Simulation summary

Li4BaS3 (space group I-42m); DFT-r2SCAN; E_f -1.37 eV/atom
BaLaCoO4 (space group Cmmm); DFT-r2SCAN; E_f -2.64 eV/atom
PbBi4Te7 (space group P-3m1); optB86b-vdW; E_f -0.25 eV/atom; vs measured: formation enthalpy -253 kJ/mol (298 K)
WRe3Co2B3 (space group Amm2); DFT-r2SCAN; E_f -0.10 eV/atom
KAuS (space group Cmcm); HSE06+D3; E_f -0.81 eV/atom
CaEuBeO3 (space group C2/m); DFT-r2SCAN; E_f -2.96 eV/atom
B2 NiGa (space group Pm-3m); DFT-r2SCAN; E_f -0.36 eV/atom; vs measured: formation enthalpy -91 kJ/mol (B2)
Fe2Cr3O8 (space group P4332); r2SCAN+U; E_f -2.01 eV/atom
Be5Si5C6N2 (space group P3m1); DFT-r2SCAN; E_f -0.46 eV/atom
copper monotelluride (space group Pmmn), spin-paired calculation; DFT-PBE; E_f -0.07 eV/atom; vs measured: CuTe (Pmmn): formation enthalpy -6 kcal/mol (298 K)
Sr2CaI6 (space group P42/mnm); r2SCAN+rVV10; E_f -1.87 eV/atom
LiMg2Mn3O8 (space group Cm); r2SCAN+U; E_f -2.34 eV/atom
UScBi2 (space group R-3m); DFT-PBE; E_f -0.28 eV/atom
SrHgSn (space group P3m1); DFT-r2SCAN; E_f -0.61 eV/atom
ZnFe3O2(PO4)2 (space group P21/c); r2SCAN+U; E_f -2.09 eV/atom
Ar4K2Te (space group P-6m2); DFT-r2SCAN; E_f -0.36 eV/atom